SevenNet-l3i5 (machine-learned potential) predicts that Cd2GeSiP4 (I-4) has a mean atomic volume of 22.5 Å3/atom.
DFT (PBEsol) gives YbAg2 (Fd-3m) a min. optical phonon freq. at Γ (imag. as negative) of 59.21 cm^-1.
r2SCAN meta-GGA gives Be4MgTe5 (I-4m2) (on the lattice of Be4CdTe5) a harmonic average of the effective mass of holes over crystal directions of 0.390 mₑ and a median optical transition energy of 5.580 eV.
vdW-DF-cx predicts that rhombohedral MoWSi3C5 (R3m) ((0001) plane strained biaxially by -4.5%, remaining dimensions unchanged) has a near-Fermi-level density of states (DOS, window half-width ≈ 0.2 eV) of 0.392 states/eV per atom.
r2SCAN meta-GGA predicts that tetragonal Sn2LaCsO6 (P4/mmm) (uniaxial [001] strain of -0.5%) (remark: doubtful) has a harmonic average of the effective mass of holes over crystal directions of 2.155 mₑ.
HSE06 hybrid DFT gives monoclinic C12H30I4N2 (C2/m) (remark: doubtful) a harmonic average of the effective mass of holes over crystal directions of 3.341 mₑ.
DFT (PBEsol) predicts that rhombohedral Sn6CuPt (R-3) has a K0 of 70 GPa.
vdW-DF-cx predicts that SrTiIrAl (F-43m) has a K0 of 115 GPa.
r2SCAN meta-GGA gives hexagonal indium(III) antimonide (InSb) (P-6m2) (at the lattice parameters of InBi) a mean distance between the antimony site and the 12 closest atoms of 3.481 Å.
r2SCAN+rVV10 gives trigonal Mn2TiSe6 (P-3m1) (at 3 GPa) a mean atomic volume of 20.0 Å3/atom.
DFT-LDA predicts that monoclinic Au3Cu2La2 (C2/m) (remark: doubtful: it includes the strain energy of another functional's geometry) has a formation enthalpy of -0.50 eV atom⁻¹.
r2SCAN meta-GGA predicts that cubic Al4V (Im-3m) has a formation enthalpy of 0.14 eV atom⁻¹.
r2SCAN meta-GGA gives orthorhombic AgAu2Ni3Sb2 (Amm2) a mean atomic volume of 16.9 Å3/atom.
DFT-LDA gives rhombohedral SbGaN2 (R-3m) a near-Fermi-level density of states (DOS, window half-width ≈ 0.2 eV) of 0.161 states/eV per atom and an average Fermi velocity of 4.880 10⁵ m/s.
HSE06 hybrid DFT gives trigonal CaB2O3F2 (P31m) a K0 of 77 GPa.
PET-OMAD-S (machine-learned potential) gives Mg2Sc2Ti (I4/mmm) (remark: doubtful: it relaxed to a cell whose proportions differ from the given one's by over 8%) a Voigt–Reuss–Hill shear modulus of 24.60 GPa, an aggregate Young's modulus Y (VRH) of 63.33 GPa, an elastic constant C11 of 98.05 GPa, an elastic constant C12 of 7.39 GPa, an elastic constant C13 of 41.95 GPa and an elastic constant C33 of 68.17 GPa.
HSE06 hybrid DFT predicts that tetragonal ZnHg2CdTe4 (I-4) (biaxially strained by +1.6% in the (001) plane) has a computed minimum direct band gap of 0.702 eV, a total energy per atom referenced to zero strain of 2.345 meV atom⁻¹ and an avg. in-plane stress (+ = tension) of 0.727 GPa.
HSE06 hybrid DFT predicts that hexagonal MnMg6As2 (P-62m) (P-62m ordered phase, 42% dissimilar pairs) (remark: not the ground state) has a near-Fermi-level density of states (DOS, window half-width ≈ 0.4 eV) of 0.221 states/eV per atom, a spin polarization around the Fermi energy of -4.00 % and a maximum site-projected spin moment of 4.238 μ_B.
SevenNet-l3i5 (machine-learned potential) predicts that rhombohedral ZnMg4S5 (R3m) (uniaxial [11-20] strain of -0.75%) has a mean atomic volume of 22.5 Å3/atom.
MS-PBEl predicts that CdHg3S2Te2 (R3m) (+2% uniaxial strain along [1-100]) has a mean atomic volume of 31.1 Å3/atom.
PET-OMat-S (machine-learned potential) predicts that NiIr2Si2 (P-3m1) has a Voigt–Reuss–Hill shear modulus of 74.77 GPa, an aggregate Young's modulus Y (VRH) of 201.1 GPa, an elastic constant C11 of 317.6 GPa, an elastic constant C12 of 188.1 GPa, an elastic constant C13 of 134.8 GPa and an elastic constant C33 of 394.6 GPa.
PBEsol+SOC gives tetragonal SnNd2LaO (P4/mmm) (remark: doubtful: the cells may be in different spin or electronic states, so their differences needn't come from the stated change) a near-Fermi-level density of states (DOS, window half-width ≈ 0.2 eV) of 3.080 states/eV per atom, a maximum site-projected spin moment of 3.234 μ_B and a maximum absolute local orbital moment of 2.384 μ_B.
DFT (PBEsol) predicts that Cr3Fe (Pm-3n) (remark: doubtful) has a Hill-averaged Poisson ratio of 0.293, an aggregate compressional wave velocity VP of 7.658 km s⁻¹, an aggregate shear-wave velocity VS of 4.145 km s⁻¹ and a Debye temperature from elastic constants of 621.2 K.
MS2 gives rhombohedral Zn3Pb2STe4 (R3m) (at the lattice parameters of Cd2Zn3STe4) a computed minimum direct band gap of 0.693 eV.
MACE-MPA-0 (machine-learned potential) gives rhombohedral Nb2Ti2Si3 (R-3m) a min. optical phonon freq. at Γ (imag. as negative) of 87.29 cm^-1.
MACE-MPA-0 (machine-learned potential) gives MnFe2MgN (P4/mmm) an elastic constant C44 of 60.06 GPa, a Hill-averaged Poisson ratio of 0.265, an aggregate compressional wave velocity VP of 6.246 km s⁻¹, an aggregate shear-wave velocity VS of 3.533 km s⁻¹ and a Debye temperature from elastic constants of 518.1 K.
HSE06 hybrid DFT predicts that trigonal Zn3HgS4 (P3m1) (biaxially strained by +2% in the (0001) plane) has a computed Eg of 1.91 eV.
HSE06 hybrid DFT gives cubic Cu2Pd6B (Fm-3m) (at the lattice parameters of Pd6Ag2B) a near-Fermi-level density of states (DOS, window half-width ≈ 0.2 eV) of 0.251 states/eV per atom.
DFT-LDA gives orthorhombic Ni3Co3MoTa (Amm2) a near-Fermi-level density of states (DOS, window half-width ≈ 0.2 eV) of 0.646 states/eV per atom.
HSE06 hybrid DFT gives orthorhombic Zn3Hg2PbSe6 (Pmm2) a strong optical absorption onset E_onset at 10 μm⁻¹ of 2.323 eV, a reflectivity at 589 nm of 26.02 %, a n(589 nm) of 3.045, an absorption index k at 589 nm of 0.316, a n(193 nm) of 2.258 and an absorption index k at 193 nm of 1.669.
r2SCAN+D3(BJ) gives CSe2 (P42/mnm) (remark: doubtful: it relaxed to a cell whose proportions differ from the given one's by over 8%) a K0 of 6 GPa.
DFT (PBEsol) predicts that trigonal Mo2ZrSiC4 (P3m1) ((11-20) plane strained biaxially by +1%, remaining dimensions unchanged) has a near-Fermi-level density of states (DOS, window half-width ≈ 0.2 eV) of 0.349 states/eV per atom, a total energy per atom referenced to zero strain of 3.178 meV atom⁻¹ and an avg. in-plane stress (+ = tension) of 4.123 GPa.